First-principles data

| compound | case | functional | remark | result |
|---|---|---|---|---|
| amorphous In-Zn-O with In:Zn = 1:5 | O atom (bonded to 4 Zn at 1.93 to 2.02 Å), quenched structure 1, no defects | r²SCAN | such values missed their lab check; a learned potential made the glass | C_Q(¹⁷O) 2.07 MHz; electric field gradient asymmetry parameter 0.54 |
| amorphous InGaZnO4 | O atom (bonded to 1 In, 1 Ga and 1 Zn; 3.83 Å from the defect) at interstitial H (charge -1; as H on metal; nearest metals Ga at 1.6 Å, Zn at 1.8 Å, Zn at 2.9 Å, Ga at 3.1 Å and Zn at 3.5 Å) | HSE06 on r2SCAN geometries | such values missed their lab check; a learned potential made the glass; usually not the lowest form at this charge; includes a lasting rearrangement of the glass | C_Q(¹⁷O) 5.25 MHz |
| a-InGaZnO (In:Ga:Zn = 1:2:1) | O atom (bonded to 1 In and 2 Ga; 2.84 Å from the defect) at an O vacancy holding one H (charge -1; as H on metal; the missing O was bonded to 1 In, 2 Ga and 1 Zn; nearest metals Ga at 1.8 Å, In at 2.0 Å, In at 2.2 Å, Zn at 2.5 Å and In at 3.2 Å) | HSE06 on r2SCAN geometries | such values missed their lab check; a learned potential made the glass; the structure isn't a minimum in HSE06; metals trap two of the electrons, and in HSE06 such forms are almost never as stable as charge +1 | C_Q(¹⁷O) 5.11 MHz |
| amorphous In-Zn-O with In:Zn = 1:3 | O atom (bonded to 4 Zn; 3.52 Å from the defect) at interstitial H (charge -1; as a hydroxyl; nearest metals Zn at 2.2 Å, Zn at 2.4 Å, Zn at 2.4 Å, Zn at 2.4 Å and Zn at 2.4 Å) | HSE06 on r2SCAN geometries | such values missed their lab check; a learned potential made the glass; it may ionize in a larger cell; metals trap two of the electrons, and in HSE06 such forms are almost never as stable as charge +1 | C_Q(¹⁷O) 1.78 MHz |
| a-InGaZnO (In:Ga:Zn = 3:2:1) | O atom (bonded to 1 In, 1 Ga and 1 Zn; 2.80 Å from the defect) at interstitial H (charge -1; as a hydroxyl; nearest metals Zn at 2.3 Å, Ga at 2.5 Å, In at 2.7 Å, In at 2.7 Å and In at 2.7 Å) | r²SCAN | such values missed their lab check; a learned potential made the glass; it may ionize in a larger cell; metals trap two of the electrons, and in HSE06 such forms are almost never as stable as charge +1; includes a lasting rearrangement of the glass | C_Q(¹⁷O) 4.58 MHz; electric field gradient asymmetry parameter 0.48 |
| a-InGaZnO (In:Ga:Zn = 10:1:1) | O atom (bonded to 4 In at 2.11 to 2.24 Å), quenched structure 2, no defects | LAK on r2SCAN geometries | such values missed their lab check; a learned potential made the glass | C_Q(¹⁷O) 1.46 MHz |
| amorphous In-Ga-Zn oxide (In:Ga:Zn = 1:1:4) | O atom (bonded to 2 In and 1 Zn; 3.21 Å from the defect) at an O vacancy holding one H (charge +1; as H on metal; the missing O was bonded to 1 In and 2 Zn; nearest metals Zn at 1.8 Å, In at 2.0 Å, Zn at 3.0 Å, Zn at 3.1 Å and Ga at 3.1 Å) | LAK on r2SCAN geometries | such values missed their lab check; a learned potential made the glass | C_Q(¹⁷O) 5.67 MHz |
| a-InGaZnO (In:Ga:Zn = 1:1:2) | O atom (bonded to 1 In and 3 Zn at 1.94 to 2.22 Å), quenched structure 2, no defects | r²SCAN | such values missed their lab check; a learned potential made the glass | C_Q(¹⁷O) 2.16 MHz; electric field gradient asymmetry parameter 0.80 |